the gas-phase ion-pair formation e⁻ + BClI2 → BClI⁺ + I⁻ + e⁻ by CCSD(T)//ωB97X-D3(BJ) (remark: not checked against measurements) → reaction threshold energy from thermochemistry at 0 K 7.38 eV